When NbSn₂V₅ in P-4m2, no. 115 is calculated with r2SCAN, the ⟨q_Bader⟩(Nb) is 0.18 e, the ⟨q_Bader⟩(V) is 0.44 e and the ⟨q_Bader⟩(Sn) is -1.18 e.

We ran r2SCAN on AuGa₄Ti₅ in P4/mmm, no. 123 and found that its ⟨q_Bader⟩(Ti) is 1.02 e, its ⟨q_Bader⟩(Au) is -1.20 e and its ⟨q_Bader⟩(Ga) is -0.98 e.

When Ag5Sb in C2/m is calculated with r2SCAN, the ⟨q_Bader⟩(Ag) is 0.00 e and the ⟨q_Bader⟩(Sb) is 0.02 e.

We ran r2SCAN on BaRh₂Sn₂ in P4/nmm, no. 129 and found that its ⟨q_Bader⟩(Ba) is 1.27 e, its ⟨q_Bader⟩(Rh) is -0.88 e and its ⟨q_Bader⟩(Sn) is 0.24 e.

When CuIr₂La₂ in Immm, no. 71 is calculated with r2SCAN, the ⟨q_Bader⟩(La) is 1.41 e, the ⟨q_Bader⟩(Ir) is -1.34 e and the ⟨q_Bader⟩(Cu) is -0.14 e.

We ran r2SCAN on MgY₂ in Cmcm, no. 63 and found that its ⟨q_Bader⟩(Mg) is -1.04 e.

We ran r2SCAN+rVV10 on Gd(C₂O₄)Cl·3H₂O in P2₁/c, no. 14 and found that its ⟨q_Bader⟩(Gd) is 2.30 e, its ⟨q_Bader⟩(H) is 0.62 e, its ⟨q_Bader⟩(C) is 1.76 e, its ⟨q_Bader⟩(O) is -1.26 e and its ⟨q_Bader⟩(Cl) is -0.73 e.

When Mg2Sn3O8 in P63mc is calculated with r2SCAN, the ⟨q_Bader⟩(Mg) is 1.77 e, the ⟨q_Bader⟩(Sn) is 2.53 e and the ⟨q_Bader⟩(O) is -1.39 e.